Calculated properties

Re2MnCuSi5 (Imm2) by r²SCAN -> formation energy from the elements -0.28 eV atom⁻¹